Calculated properties

chalcopyrite GeMgP2 by r²SCAN -> rms displacement along one axis (Mg, 0 K) 6.0 pm, rms displacement along one axis (Mg, 300 K) 10.7 pm, rms displacement along one axis (P, 0 K) 5.0 pm, rms displacement along one axis (P, 300 K) 9.1 pm, rms displacement along one axis (Ge, 0 K) 4.1 pm, rms displacement along one axis (Ge, 300 K) 8.6 pm
F6Rb2Ti [No. 186] by r²SCAN (remark: without LO-TO splitting) -> highest zone-center phonon frequency 643 cm-1
Ta2NbO7F [Cmmm], holes by r2SCAN with spin–orbit coupling -> highest power factor over relaxation time (300 K) 16 ×10¹⁰ W/(m K² s), highest power factor over relaxation time (600 K) 30 ×10¹⁰ W/(m K² s), highest power factor over relaxation time (900 K) 45 ×10¹⁰ W/(m K² s)
RbPrS2 [R-3m], at 600 K by r2SCAN+rVV10 -> lattice thermal conductivity 1.7 W/(m K), isotopically pure lattice thermal conductivity 1.7 W/(m K), lattice thermal conductivity in 100 nm grains 1.4 W/(m K), lattice thermal diffusivity 1.3 mm²/s, isochoric heat capacity 1.38 MJ/(m³ K), heat capacity weighted anharmonic linewidth percent of frequency 4.3